Relaxed structures from a DFT study of Al(iPr-amd)(CH3) adsorbed on Al-terminated Ni2Al3(10-11)

They can include metastable forms and reference structures, such as a clean host or a free molecule. Learned potentials proposed many of the starting structures, and made any amorphous part.

A slab (Al97C9H20N2Ni48), relaxed in rev-vdW-DF2 with the first 80 atoms held:
176
Lattice="14.4624 0 0 -5.5086 13.3723 0 0 0 27.5" pbc="T T F"
Al 3.022 0.398 6
Al 11.372 2.069 6
Al 5.26 3.741 6
Al -0.852 5.412 6
Al 7.498 7.084 6
Al 1.386 8.755 6
Al 9.737 10.427 6
Al 3.625 12.099 6
Al 5.679 1.039 6.108
Al 8.526 1.554 6.054
Al -0.432 2.711 6.108
Al 2.414 3.226 6.054
Al 7.918 4.382 6.108
Al 10.764 4.897 6.054
Al 1.806 6.054 6.108
Al 4.652 6.569 6.054
Al 10.156 7.725 6.108
Al -1.46 8.24 6.054
Al 4.044 9.397 6.108
Al 6.891 9.912 6.054
Al -2.068 11.068 6.108
Al 0.779 11.583 6.054
Al 6.283 12.74 6.108
Al -5.333 13.255 6.054
Ni 1.365 1.507 7.418
Ni 9.716 3.178 7.418
Ni 3.604 4.85 7.418
Ni -2.508 6.521 7.418
Ni 5.842 8.193 7.418
Ni -0.27 9.864 7.418
Ni 8.081 11.536 7.418
Ni 1.969 13.207 7.418
Ni 10.133 0.478 7.528
Ni 4.022 2.149 7.528
Ni 12.372 3.821 7.528
Ni 6.26 5.492 7.528
Ni 0.148 7.164 7.528
Ni 8.498 8.835 7.528
Ni 2.386 10.507 7.528
Ni -3.725 12.178 7.528
Al 5.819 0.945 8.839
Al -0.292 2.617 8.839
Al 8.058 4.288 8.839
Al 1.946 5.96 8.839
Al 10.296 7.631 8.839
Al 4.184 9.303 8.839
Al -1.928 10.974 8.839
Al 6.423 12.646 8.839
Al 2.973 0.43 8.892
Al 8.477 1.587 8.946
Al 11.324 2.102 8.892
Al 2.365 3.258 8.946
Al 5.212 3.773 8.892
Al 10.716 4.929 8.946
Al -0.9 5.445 8.892
Al 4.604 6.601 8.946
Al 7.45 7.116 8.892
Al -1.508 8.273 8.946
Al 1.338 8.788 8.892
Al 6.843 9.944 8.946
Al 9.689 10.459 8.892
Al 0.73 11.616 8.946
Al 3.577 12.131 8.892
Al -5.381 13.287 8.946
Ni 10.275 0.383 10.257
Ni 4.163 2.054 10.257
Ni 12.514 3.726 10.257
Ni 6.402 5.397 10.257
Ni 0.29 7.069 10.257
Ni 8.64 8.74 10.257
Ni 2.529 10.412 10.257
Ni -3.583 12.083 10.257
Ni 12.932 1.025 10.366
Ni 6.82 2.696 10.366
Ni 0.708 4.368 10.366
Ni 9.058 6.04 10.366
Ni 2.946 7.711 10.366
Ni -3.166 9.383 10.366
Ni 5.185 11.054 10.366
Ni -0.927 12.726 10.366
Al 8.614 1.51 11.634
Al 2.494 3.203 11.642
Al 10.839 4.833 11.634
Al -1.382 8.193 11.647
Al 6.942 9.846 11.641
Al 0.853 11.529 11.647
Al 5.805 0.959 11.7
Al -0.303 2.646 11.726
Al 8.017 4.316 11.745
Al 4.752 6.502 11.692
Al 10.279 7.639 11.7
Al -1.977 11.007 11.721
Al 6.392 12.645 11.726
Al -5.251 13.199 11.662
Al 2.934 0.474 11.775
Al 11.3 2.117 11.789
Al 5.171 3.79 11.752
Al -0.955 5.464 11.763
Al 1.89 5.999 11.78
Al 7.419 7.147 11.752
Al 1.29 8.82 11.75
Al 4.127 9.34 11.78
Al 9.633 10.479 11.776
Al 3.538 12.174 11.763
Ni 13.094 0.916 13.192
Ni 7.027 2.561 13.197
Ni 9.262 5.9 13.196
Ni 3.121 7.594 13.159
Ni -3.018 9.278 13.183
Ni -0.378 9.938 13.198
Ni -0.776 12.631 13.181
Ni 1.277 1.575 13.296
Ni 9.664 3.213 13.28
Ni 0.944 4.277 13.301
Ni 3.56 4.919 13.262
Ni -2.594 6.601 13.271
Ni 5.762 8.205 13.262
Ni 5.359 10.87 13.302
Ni 7.984 11.591 13.296
Ni 1.862 13.257 13.27
Al 5.546 1.144 14.435
Al 8.846 1.295 14.396
Al 2.817 2.999 14.362
Al 5.377 3.841 14.422
Al 11.123 4.701 14.397
Al -0.728 5.553 14.435
Al 7.45 6.936 14.421
Al 10.008 7.808 14.435
Al 1.361 8.779 14.394
Al 7.255 9.623 14.361
Al 3.54 11.927 14.434
Al 2.989 0.324 14.489
Al 11.402 2.05 14.521
Al -0.531 2.817 14.461
Al 7.963 4.351 14.537
Al -1.25 8.15 14.467
Al 9.794 10.485 14.489
Al -2.063 11.066 14.521
Al 0.937 11.431 14.469
Al 6.145 12.79 14.46
Al -5.142 13.127 14.466
Al 1.979 6.08 14.741
Al 4.792 6.474 14.654
Al 4.093 9.224 14.743
C 4.101 6.934 16.549
N 2.61 6.455 16.629
N 3.991 8.496 16.63
H 1.948 3.606 16.724
H 6.403 10.156 16.729
Al 2.026 8.338 16.805
H 0.161 5.192 17.098
H 4.278 11.239 17.092
H 3.653 3.918 17.156
H 6.733 8.454 17.155
C 2.616 4.049 17.488
H 5.017 5.252 17.544
H 6.003 6.695 17.544
C 6.232 9.37 17.49
C 4.969 6.343 17.649
C 2.223 5.511 17.732
C 4.727 9.203 17.732
C 0.714 5.551 17.982
C 4.14 10.595 17.977
H 0.351 6.554 18.231
H 3.073 10.57 18.221
H 2.475 3.459 18.407
H 6.73 9.714 18.41
H 0.073 8.611 18.48
C 1.116 8.963 18.454
H 1.063 10.063 18.472
H 2.72 5.853 18.656
H 4.641 6.567 18.679
H 4.588 8.619 18.657
H 0.463 4.88 18.818
H 4.67 11.074 18.815
H 1.603 8.637 19.389

A slab (Al97C9H20N2Ni48), relaxed in rev-vdW-DF2 with the first 80 atoms held:
176
Lattice="14.4624 0 0 -5.5086 13.3723 0 0 0 27.5" pbc="T T F"
Al 3.022 0.398 6
Al 11.372 2.069 6
Al 5.26 3.741 6
Al -0.852 5.412 6
Al 7.498 7.084 6
Al 1.386 8.755 6
Al 9.737 10.427 6
Al 3.625 12.099 6
Al 5.679 1.039 6.108
Al 8.526 1.554 6.054
Al -0.432 2.711 6.108
Al 2.414 3.226 6.054
Al 7.918 4.382 6.108
Al 10.764 4.897 6.054
Al 1.806 6.054 6.108
Al 4.652 6.569 6.054
Al 10.156 7.725 6.108
Al -1.46 8.24 6.054
Al 4.044 9.397 6.108
Al 6.891 9.912 6.054
Al -2.068 11.068 6.108
Al 0.779 11.583 6.054
Al 6.283 12.74 6.108
Al -5.333 13.255 6.054
Ni 1.365 1.507 7.418
Ni 9.716 3.178 7.418
Ni 3.604 4.85 7.418
Ni -2.508 6.521 7.418
Ni 5.842 8.193 7.418
Ni -0.27 9.864 7.418
Ni 8.081 11.536 7.418
Ni 1.969 13.207 7.418
Ni 10.133 0.478 7.528
Ni 4.022 2.149 7.528
Ni 12.372 3.821 7.528
Ni 6.26 5.492 7.528
Ni 0.148 7.164 7.528
Ni 8.498 8.835 7.528
Ni 2.386 10.507 7.528
Ni -3.725 12.178 7.528
Al 5.819 0.945 8.839
Al -0.292 2.617 8.839
Al 8.058 4.288 8.839
Al 1.946 5.96 8.839
Al 10.296 7.631 8.839
Al 4.184 9.303 8.839
Al -1.928 10.974 8.839
Al 6.423 12.646 8.839
Al 2.973 0.43 8.892
Al 8.477 1.587 8.946
Al 11.324 2.102 8.892
Al 2.365 3.258 8.946
Al 5.212 3.773 8.892
Al 10.716 4.929 8.946
Al -0.9 5.445 8.892
Al 4.604 6.601 8.946
Al 7.45 7.116 8.892
Al -1.508 8.273 8.946
Al 1.338 8.788 8.892
Al 6.843 9.944 8.946
Al 9.689 10.459 8.892
Al 0.73 11.616 8.946
Al 3.577 12.131 8.892
Al -5.381 13.287 8.946
Ni 10.275 0.383 10.257
Ni 4.163 2.054 10.257
Ni 12.514 3.726 10.257
Ni 6.402 5.397 10.257
Ni 0.29 7.069 10.257
Ni 8.64 8.74 10.257
Ni 2.529 10.412 10.257
Ni -3.583 12.083 10.257
Ni 12.932 1.025 10.366
Ni 6.82 2.696 10.366
Ni 0.708 4.368 10.366
Ni 9.058 6.04 10.366
Ni 2.946 7.711 10.366
Ni -3.166 9.383 10.366
Ni 5.185 11.054 10.366
Ni -0.927 12.726 10.366
Al 8.607 1.498 11.645
Al 2.493 3.172 11.637
Al 10.857 4.843 11.638
Al 4.732 6.52 11.65
Al -1.39 8.184 11.635
Al 0.868 11.53 11.647
Al -5.253 13.19 11.65
Al 5.806 0.961 11.704
Al -0.319 2.644 11.72
Al 8.027 4.31 11.727
Al 1.917 5.969 11.711
Al 7.393 7.145 11.742
Al 4.155 9.33 11.723
Al 6.986 9.854 11.693
Al -1.956 10.989 11.718
Al 6.421 12.638 11.696
Al 2.938 0.453 11.783
Al 11.287 2.122 11.768
Al 5.174 3.796 11.783
Al -0.932 5.468 11.775
Al 10.25 7.664 11.754
Al 1.298 8.812 11.765
Al 9.653 10.49 11.802
Al 3.542 12.16 11.777
Ni 13.093 0.929 13.16
Ni 7.006 2.581 13.217
Ni 0.904 4.235 13.218
Ni 9.266 5.919 13.166
Ni 3.089 7.602 13.157
Ni -3.005 9.245 13.232
Ni -0.33 9.922 13.249
Ni 5.359 10.931 13.231
Ni -0.757 12.619 13.179
Ni 1.285 1.556 13.272
Ni 9.645 3.213 13.255
Ni 3.519 4.917 13.282
Ni -2.584 6.573 13.283
Ni 5.76 8.283 13.258
Ni 7.98 11.55 13.306
Ni 1.872 13.275 13.285
Al 5.532 1.142 14.437
Al 8.822 1.356 14.426
Al 2.771 2.991 14.395
Al 10.997 4.73 14.423
Al 7.482 7.015 14.37
Al -1.148 8.049 14.38
Al 0.992 11.44 14.45
Al 6.199 12.81 14.416
Al -5.155 13.106 14.428
Al 2.982 0.303 14.505
Al 11.411 2.085 14.481
Al -0.467 2.725 14.498
Al 5.346 3.84 14.491
Al 7.943 4.408 14.506
Al -0.844 5.364 14.479
Al 1.718 6.122 14.463
Al 4.844 6.48 14.453
Al 1.432 8.787 14.477
Al 4.016 9.391 14.507
Al -2.08 11.071 14.467
Al 3.607 12.05 14.479
Al 9.778 10.465 14.564
Al 10.161 7.718 14.651
Al 7.085 9.779 14.698
C 9.338 9.752 16.476
N 9.841 8.268 16.569
N 7.778 9.65 16.608
H -1.719 7.638 16.767
Al 7.97 7.702 16.757
H 6.136 12.105 16.853
H 11.14 5.865 16.957
H -2.111 9.348 17.098
H 5.076 9.951 17.062
H 7.864 12.379 17.187
H -3.418 10.687 17.415
H 9.607 11.674 17.429
C -2.223 8.324 17.474
C 9.957 10.642 17.544
C 6.959 11.884 17.559
C 10.781 7.888 17.674
C 7.102 10.367 17.739
C 10.771 6.37 17.868
C 5.701 9.795 17.959
H 9.776 5.978 18.105
H 5.71 8.725 18.193
H 7.719 5.743 18.424
H 6.242 6.692 18.385
C 7.34 6.776 18.392
H -1.67 8.246 18.423
H 6.681 12.354 18.516
H 10.406 8.347 18.606
H 9.752 10.33 18.583
H 11.452 6.091 18.686
H 7.689 10.179 18.655
H 5.208 10.322 18.79
H 7.633 7.273 19.333

A slab (Al97C9H20N2Ni48), relaxed in rev-vdW-DF2 with the first 80 atoms held:
176
Lattice="14.4624 0 0 -5.5086 13.3723 0 0 0 27.5" pbc="T T F"
Al 3.022 0.398 6
Al 11.372 2.069 6
Al 5.26 3.741 6
Al -0.852 5.412 6
Al 7.498 7.084 6
Al 1.386 8.755 6
Al 9.737 10.427 6
Al 3.625 12.099 6
Al 5.679 1.039 6.108
Al 8.526 1.554 6.054
Al -0.432 2.711 6.108
Al 2.414 3.226 6.054
Al 7.918 4.382 6.108
Al 10.764 4.897 6.054
Al 1.806 6.054 6.108
Al 4.652 6.569 6.054
Al 10.156 7.725 6.108
Al -1.46 8.24 6.054
Al 4.044 9.397 6.108
Al 6.891 9.912 6.054
Al -2.068 11.068 6.108
Al 0.779 11.583 6.054
Al 6.283 12.74 6.108
Al -5.333 13.255 6.054
Ni 1.365 1.507 7.418
Ni 9.716 3.178 7.418
Ni 3.604 4.85 7.418
Ni -2.508 6.521 7.418
Ni 5.842 8.193 7.418
Ni -0.27 9.864 7.418
Ni 8.081 11.536 7.418
Ni 1.969 13.207 7.418
Ni 10.133 0.478 7.528
Ni 4.022 2.149 7.528
Ni 12.372 3.821 7.528
Ni 6.26 5.492 7.528
Ni 0.148 7.164 7.528
Ni 8.498 8.835 7.528
Ni 2.386 10.507 7.528
Ni -3.725 12.178 7.528
Al 5.819 0.945 8.839
Al -0.292 2.617 8.839
Al 8.058 4.288 8.839
Al 1.946 5.96 8.839
Al 10.296 7.631 8.839
Al 4.184 9.303 8.839
Al -1.928 10.974 8.839
Al 6.423 12.646 8.839
Al 2.973 0.43 8.892
Al 8.477 1.587 8.946
Al 11.324 2.102 8.892
Al 2.365 3.258 8.946
Al 5.212 3.773 8.892
Al 10.716 4.929 8.946
Al -0.9 5.445 8.892
Al 4.604 6.601 8.946
Al 7.45 7.116 8.892
Al -1.508 8.273 8.946
Al 1.338 8.788 8.892
Al 6.843 9.944 8.946
Al 9.689 10.459 8.892
Al 0.73 11.616 8.946
Al 3.577 12.131 8.892
Al -5.381 13.287 8.946
Ni 10.275 0.383 10.257
Ni 4.163 2.054 10.257
Ni 12.514 3.726 10.257
Ni 6.402 5.397 10.257
Ni 0.29 7.069 10.257
Ni 8.64 8.74 10.257
Ni 2.529 10.412 10.257
Ni -3.583 12.083 10.257
Ni 12.932 1.025 10.366
Ni 6.82 2.696 10.366
Ni 0.708 4.368 10.366
Ni 9.058 6.04 10.366
Ni 2.946 7.711 10.366
Ni -3.166 9.383 10.366
Ni 5.185 11.054 10.366
Ni -0.927 12.726 10.366
Al 2.493 3.18 11.646
Al 6.978 9.868 11.632
Al 0.857 11.556 11.642
Al -5.258 13.191 11.637
Al 8.623 1.487 11.684
Al -0.307 2.625 11.699
Al 5.163 3.805 11.749
Al 10.819 4.829 11.65
Al 1.897 5.991 11.722
Al 4.73 6.515 11.651
Al 10.275 7.624 11.714
Al -1.377 8.186 11.662
Al 4.17 9.318 11.699
Al -1.942 11.005 11.729
Al 3.534 12.147 11.747
Al 6.382 12.672 11.745
Al 2.919 0.45 11.764
Al 5.762 0.983 11.777
Al 11.296 2.132 11.759
Al 7.997 4.328 11.784
Al -0.955 5.464 11.776
Al 7.414 7.16 11.763
Al 1.298 8.832 11.773
Al 9.663 10.474 11.79
Ni 6.995 2.579 13.149
Ni 13.13 0.891 13.196
Ni 0.865 4.261 13.194
Ni 3.502 4.928 13.206
Ni 3.092 7.62 13.17
Ni -3.004 9.273 13.192
Ni 5.394 10.914 13.199
Ni 1.282 1.588 13.273
Ni 9.638 3.193 13.263
Ni 9.228 5.855 13.298
Ni -2.609 6.577 13.299
Ni 5.737 8.241 13.269
Ni -0.358 9.93 13.293
Ni 8.025 11.573 13.283
Ni -0.697 12.633 13.297
Ni 1.915 13.267 13.251
Al 3.133 0.517 14.44
Al 11.322 1.931 14.439
Al -0.574 2.792 14.435
Al 5.272 3.792 14.387
Al 11.117 4.618 14.388
Al 7.392 6.88 14.433
Al 9.989 7.795 14.431
Al 3.917 9.492 14.438
Al 7.23 9.637 14.388
Al 1.168 11.361 14.373
Al 3.732 12.182 14.412
Al -4.993 13.072 14.404
Al 2.66 3.12 14.459
Al -0.797 5.468 14.488
Al 1.809 6.056 14.521
Al 4.782 6.441 14.485
Al -1.266 8.11 14.464
Al 1.356 8.686 14.488
Al 9.775 10.426 14.523
Al -2.152 11.163 14.471
Al 6.316 12.714 14.532
Al 8.653 1.447 14.609
Al 5.84 1.066 14.736
Al 7.996 4.184 14.773
C 7.969 1.861 16.517
N 6.474 1.436 16.62
H 9.461 5.764 16.622
N 7.922 3.413 16.666
Al 5.958 3.348 16.796
H 0.244 12.013 16.782
H 3.983 0.278 17.14
H 9.018 0.101 17.193
H 1.933 12.263 17.31
H 9.915 1.581 17.407
C 8.905 1.153 17.492
H 7.946 6.025 17.523
C 8.927 5.519 17.552
C 0.884 12.445 17.574
H 9.776 3.571 17.664
C 8.767 4.015 17.748
C 6.054 0.555 17.759
C 4.547 0.672 18.002
H 4.223 1.706 18.178
H 3.919 4.114 18.166
C 5.006 4.121 18.349
H 9.501 5.945 18.389
H 5.299 5.179 18.462
H 0.664 11.887 18.498
H 8.62 1.17 18.555
H 6.566 0.917 18.67
H 4.266 0.074 18.881
C 8.238 3.776 19.173
H 7.825 2.773 19.322
H 5.193 3.619 19.311
H 7.449 4.501 19.417
H 9.056 3.912 19.897
